DFT results

A C atom (bonded to 3 H and Si; one of 3 alike) of intact adsorbed SiMe4 on bare β-Si3N4(0001) (coverage 0.67 per nm²) was studied in r2SCAN on r2SCAN+rVV10 geometries (remark: the surface is metastable, as it has a lower form; at best metastable, as a reacted form is lower), where its ground-state Bader charge of C equals -0.78 e, its C Bader charge (core-hole state, incl. hole charge) equals -1.40 e, its number of electrons gained by the adsorbate on core-hole formation from Bader analysis, which overestimates the charge transfer equals 0.10 and its range of initial-state C 1s core-level shifts among like atoms (max − min) equals 0.38 eV.
Within r²SCAN, C on O's site next to Y on Hf's site in monoclinic HfO2 in P21/c (charge +3, on the O site with 3 Hf at 2.04 to 2.14 Å, atom: C with 2 O at 1.29 to 1.30 Å, 1 Hf at 2.27 Å and 1 Y at 2.70 Å, part of the defect) is found to have a ground-state Bader charge of C of 1.08 e.